We ran r2SCAN+rVV10 on CuCdGaS3 in No. 9 and found that its shear modulus is 28 GPa and its Young's modulus is 74 GPa.

When Sr2CdWO6 in P21/c is calculated with r2SCAN+U, the shear modulus is 55 GPa and the Young's modulus is 146 GPa.

We ran r2SCAN meta-GGA on Be15NiO16 in No. 1 and found that its shear modulus is 124 GPa and its Young's modulus is 312 GPa.

When ScInN2 in Pmma is calculated with r2SCAN meta-GGA, the shear modulus is 63 GPa and the Young's modulus is 167 GPa.

We ran r2SCAN+rVV10 on GaAlTe3 in No. 9 and found that its shear modulus is 19 GPa and its Young's modulus is 48 GPa.

We ran r2SCAN+U+rVV10 on MnV2O5 in No. 63 and found that its shear modulus is 27 GPa and its Young's modulus is 75 GPa.

When AgCuHgSnSe4 in No. 82 is calculated with r2SCAN+rVV10, the shear modulus is 15 GPa and the Young's modulus is 42 GPa.

When HfSi6Te8 in No. 148 is calculated with r2SCAN+rVV10, the shear modulus is 16 GPa and the Young's modulus is 38 GPa.

When MgHf4N5 in No. 87 is calculated with DFT (PBEsol), the shear modulus is 182 GPa and the Young's modulus is 441 GPa.

When La2Pt3Si in R-3m is calculated with r2SCAN meta-GGA, the shear modulus is 53 GPa and the Young's modulus is 141 GPa.

When BaAl2GeS6 in P1 is calculated with r2SCAN meta-GGA, the shear modulus is 19 GPa and the Young's modulus is 48 GPa.

When LaNi3Zn2 in No. 191 is calculated with r2SCAN meta-GGA, the shear modulus is 57 GPa and the Young's modulus is 148 GPa.